Compound  Space group  System  measured  Method  Result
monoclinic Sr₅CaO₆  C2/m, No. 12  -  -  HSE06 hybrid DFT  calculated least direct gap 4.95 eV
tetragonal TaNb₇Si₈O₃₂  I-42m, No. 121  -  -  r2SCAN meta-GGA  volume 11 Å³ per atom
hexagonal Zr₅Ge₃C  P6₃/mcm, No. 193  -  -  r2SCAN meta-GGA  formation energy -1.0 eV per atom
triclinic SbTeSe₄  P-1, No. 2  -  -  r2SCAN+rVV10  volume 32 Å³ per atom
tetragonal LiBa₄CuO₄(CO₃)₂  I-42m, No. 121  -  -  r2SCAN+U  formation energy -2.4 eV per atom
tetragonal SmAg₄Cd₂  I4/mmm, No. 139  -  -  r2SCAN meta-GGA  bulk modulus 86 GPa
monoclinic Ba₂MoO₃F₄  Cc, No. 9  -  -  r2SCAN meta-GGA  density 5.25 g/cm³; energy above competing phases -28 meV/atom; cohesive energy 5.54 eV/atom
YMg2Pt  Cmcm  -  -  r2SCAN meta-GGA  volume 22 Å³ per atom
CrB-type LaGa(010)  -  -  -  the study of adsorption in BEEF-vdW (on RPBE's structures)  spread of the adsorption energy of O over BEEF-vdW's ensemble 0.32 eV
trigonal Sn₂Sb₂Te₅  P-3m1, No. 164  -  -  HSE06+D3  formation energy -0.2 eV per atom
tetragonal ordered Hf₀.₅Ti₀.₅Ru(110)  P4/mmm, No. 123  slab: large  -  RPBE  adsorption energy of F by RPBE -1.73 eV
GeAs  C2/m  -  density = 5.37 g/cm³ (SiAs type, directly measured density)  vdW-DF-cx  density 5.39 g/cm³; energy above competing phases -11 meV/atom
orthorhombic Al₁₀Ge₂O₁₉  Cmc2₁, No. 36  -  -  r2SCAN meta-GGA  volume 11 Å³ per atom
orthorhombic Zn₂Ni₁₁O₁₃  Immm, No. 71  -  -  r2SCAN+U  formation energy -1.3 eV per atom
AgCuHgSiSe4  I-4  -  -  HSEsol  calculated least direct gap 0.91 eV; density 6.36 g/cm³
monoclinic KNa₃WO₅(001)  C2/m, No. 12  -  -  r2SCAN meta-GGA  ionization energy 4.1 eV